Pd2B (space group Pnnm, #58), substitutional Li on the Pd site (LiPd), 1 of 16 replaced | OFR2 | density of states within about 0.4 eV of the Fermi level 0.265 states/eV per atom
K2SiAs2 (space group Ibam, #72), neutral missing Si atom (VSi), 30-atom simulation cell, with respect to the elemental phases | PET-MAD-S 1.6 (machine-learned potential) | formation energy 2.75 eV
HfTi2Se, film with its surfaces parallel to the (110) planes, ~10 Å thick, indexed on the ordered crystal's axes | PBEsol+DMFT | largest lasting moment of a d shell in the paramagnet 0.296 μB | largest instantaneous moment of a d shell 1.696 μB | mass enhancement of the quasiparticles 1.203
La5YO9 (space group P31m, #157), substitutional Sc on the La site (ScLa) (7-fold site), 1 of 10 replaced | r²SCANh | calculated widest gap near the Fermi level 4.985 eV | calculated gap between filled and empty levels 4.985 eV
(110)-oriented NaBa2O6I surface (space group Fm-3m, #225), 8.8 Å thick film | r²SCAN | electron affinity 3.04 eV
(100)-oriented Ir2Pt surface (space group I4/mmm, #139), 5.5 Å thick film | optB88-vdW | work function 5.50 eV
SnPt3Se8 (space group P-3m1) | HSE06+D3(BJ) | density of states within about 0.4 eV of the Fermi level 0.116 states/eV per atom
FrRhF6 (space group R-3) | HSE06 | calculated band gap 1.98 eV
(110)-oriented Mo3Cr surface (space group P4/mmm, #123), 8.7 Å thick film | vdW-DF3-opt2 | work function 4.85 eV
CoNi2Cu2 (space group I4mm, #107) | PBEsol | calculated band gap 0.00 eV
Li2CrCl4 (space group C2/c, #15), substitutional Cd on the Li site (CdLi) (6-fold site), 1 of 8 replaced | HSE06 (remark: not the ground state) | calculated widest gap near the Fermi level 1.917 eV | calculated gap between filled and empty levels 0.000 eV | net spin moment of the cell 17 μB | largest spin moment on one atom 3.754 μB
HfSn2S3Se3, substitutional Pb on the Sn site (PbSn) (next to 4 S and 2 Se) in a sheet, 25% Pb-doped | PBEsol | work function 6.03 eV
La3YPo4 (space group Pm-3m, #221) | HISS | calculated band gap 0.00 eV
(010)-oriented LuWO4 surface (space group P2/c, #13), 11.0 Å thick film | r²SCAN | mean distance to the nearest neighbour 1.934 Å | distance between the film's outermost nuclei 10.04 Å | shortest distance between two atoms 1.808 Å
In7Sn3 (space group P63mc, #186), substitutional Cd on the In site (CdIn) (6-fold site), 1 of 28 replaced | PBEsol | substitution energy 0.04 eV
CoNi2InSb (space group P-6m2), neutral Ni-on-Sb antisite, 30-atom cell | HSE06 | spin polarisation near the Fermi level -23.44 % | net spin moment of the cell 12.63 μB | largest spin moment on one atom 1.710 μB